First-principles data

Rb5SbO5 (C2) by r2SCAN => elastic constant C46 2.8 GPa